First-principles data

At the SevenNet-l3i5 (machine-learned potential) level, Rb3SbBr6 [Fm-3m] (pressurized to 1.5 GPa) shows a volume of 41 Å³/atom.